compound, symmetry, case, theory, remark, result
magnesium hexafluorostannate (MgSnF6), R-3, "Bi replacing Sn, 1 in 4", optB86b-vdW, "doubtful: differences from other cells or methods may come from unequal k-meshes, smearings or other settings", highest spin moment of any atom 0.230 μ_B
Rb4MnBr6, R-3c, -, GGA-PBEsol, -, highest spin moment of any atom 4.501 μ_B
Zn3CoTe4O12, P-1, -, r²SCAN+rVV10, -, highest spin moment of any atom 2.622 μ_B; ΔH_mix relative to CoTeO3 (Pnma) and ZnTeO3 (Pnma) 0.033 meV atom⁻¹
(110) B2 neptunium monotelluride surface, -, 7.8 Å film, HSEsol, -, highest spin moment of any atom 4.158 μ_B
BaFeO6I, P312, -, rMS-RPBEl, not the ground state, highest spin moment of any atom 2.829 μ_B
CsAgRuBr3Cl3, P1, -, TASK, -, highest spin moment of any atom 1.366 μ_B
RbIrPoO6, P312, -, DFT-LDA, -, highest spin moment of any atom 0.978 μ_B
CuCrGeS4, C2/m, -, GGA-PBEsol, doubtful: it relaxed to a cell whose proportions differ from the given one's by over 8%, highest spin moment of any atom 2.410 μ_B
Si31Cl, R3m, -, MS0, "doubtful: the moment doesn't fit the electron count, so bands are partly filled on this k-mesh", highest spin moment of any atom 0.044 μ_B
(100) Cs2RbMnO4 surface, Imm2, 9.4 Å film, HSE06 hybrid DFT, -, highest spin moment of any atom 1.648 μ_B
(110) TiIrCoSi surface, F-43m, 8.3 Å film, HSE12s, not the ground state; doubtful, highest spin moment of any atom 1.875 μ_B
KNiIrCl6, P312, -, optB88-vdW, -, highest spin moment of any atom 1.423 μ_B